Computed values

With r2SCAN, we obtain for the (211) surface of zincblende ZnPo a specific surface energy of 0.36 J/m².
Calculations on the (0001) surface of Gd$_3$InO$_6$ (space group R-3) with r2SCAN (remark: may be polar) yield a specific surface energy of 1.36 J/m².
With r2SCAN, we obtain for the (112) surface of GaSn$_2$Bi (space group I-42d) a specific surface energy of 0.46 J/m².
Calculations on the (010) surface of Zr$_3$SnO$_8$ (space group P2) with PBEsol yield a specific surface energy of 1.28 J/m².
Calculations on the (101) surface of As$_2$Se$_3$ (space group C2/m) with r²SCAN+rVV10 yield a specific surface energy of 0.25 J/m².
Calculations on the (112) surface of Cu$_4$MnTe$_4$ (space group I-42m) with r2SCAN yield a specific surface energy of 0.28 J/m².
With r2SCAN, we obtain for the (201) surface of VRh (space group Cmmm) a specific surface energy of 2.50 J/m².
Calculations on the (010) surface of Ca$_3$Ag$_2$Sn$_3$ (space group Cmcm) with r2SCAN yield a specific surface energy of 0.64 J/m².
Calculations on the (111) surface of Pd$_2$Te (space group Cmc2$_1$) with r2SCAN yield a specific surface energy of 0.43 J/m².
With r²SCAN+rVV10, we obtain for the (001) surface of Mg$_2$Ni$_2$Sn (space group Immm) (ISPIN = 1) a specific surface energy of 1.12 J/m².
Calculations on the (110) surface of chalcopyrite MgSnAs$_2$ with r²SCAN+rVV10 yield a specific surface energy of 0.77 J/m².
With r2SCAN, we obtain for the (10-17) surface of RbScPo$_2$ (space group R-3m) a specific surface energy of 0.28 J/m².